Calculated properties

Crystal & Space group & Theory & Result \\
\hline
Gd2(BO3)F3 & P21/c & DFT (r2SCAN) & electrons per atom (filled shells, Gd 5d) 1.0; band centre from the valence band top (filled shells, Gd 5d) -3.50 eV; electrons per atom (filled shells, Gd 4f) 7.1; band centre from the valence band top (filled shells, Gd 4f) -2.37 eV; electrons per atom (filled shells, B 2p) 1.0; band centre from the valence band top (filled shells, B 2p) -4.44 eV \\
monoclinic La$_{3}$PtAg & C2/m, no. 12 & DFT (r2SCAN) & electrons per atom (filled shells, Ag 4d) 9.7; band centre from the Fermi level (filled shells, Ag 4d) -5.26 eV \\
hexagonal GdPtP & P-6m2, no. 187 & DFT (r2SCAN) & electrons per atom (filled shells, Gd 5d) 2.1; band centre from the Fermi level (filled shells, Gd 5d) -3.21 eV; electrons per atom (filled shells, Gd 4f) 7.1; band centre from the Fermi level (filled shells, Gd 4f) -5.41 eV; electrons per atom (filled shells, Pt 5d) 8.9; band centre from the Fermi level (filled shells, Pt 5d) -3.98 eV \\
monoclinic CsFeI$_{4}$ & P2$_{1}$/c, no. 14 & r2SCAN+U+rVV10 & electrons per atom (filled shells, Cs 5p) 6.0; band centre from the valence band top (filled shells, Cs 5p) -7.49 eV; electrons per atom (filled shells, Fe 3d) 6.1; band centre from the valence band top (filled shells, Fe 3d) -5.43 eV; electrons per atom (filled shells, I 5p) 5.5; band centre from the valence band top (filled shells, I 5p) -1.42 eV \\
hexagonal Ti$_{3}$Rh$_{2}$IrGa$_{3}$ & P-62m, no. 189 & DFT (r2SCAN) & electrons per atom (filled shells, Ti 3d) 2.8; band centre from the Fermi level (filled shells, Ti 3d) -2.14 eV; electrons per atom (filled shells, Rh 4d) 8.3; band centre from the Fermi level (filled shells, Rh 4d) -3.18 eV; electrons per atom (filled shells, Ir 5d) 8.0; band centre from the Fermi level (filled shells, Ir 5d) -3.46 eV \\
cubic RhIr$_{3}$ & Pm-3m, no. 221 & DFT (r2SCAN) & electrons per atom (filled shells, Rh 4d) 8.1; band centre from the Fermi level (filled shells, Rh 4d) -3.59 eV; electrons per atom (filled shells, Ir 5d) 7.8; band centre from the Fermi level (filled shells, Ir 5d) -3.85 eV \\
YbMgH4 & Cmc21 & DFT (r2SCAN) & electrons per atom (filled shells, Yb 5d) 1.9; band centre from the valence band top (filled shells, Yb 5d) -5.13 eV; electrons per atom (filled shells, Yb 4f) 13.8; band centre from the valence band top (filled shells, Yb 4f) -0.23 eV; electrons per atom (filled shells, H 1s) 1.3; band centre from the valence band top (filled shells, H 1s) -5.28 eV \\
tetragonal YSc$_{2}$AlO & P4/mmm, no. 123 & DFT (r2SCAN) & electrons per atom (filled shells, Y 4d) 2.2; band centre from the Fermi level (filled shells, Y 4d) -2.35 eV; electrons per atom (filled shells, Sc 3d) 1.8; band centre from the Fermi level (filled shells, Sc 3d) -1.95 eV; electrons per atom (filled shells, Al 3p) 2.6; band centre from the Fermi level (filled shells, Al 3p) -2.12 eV \\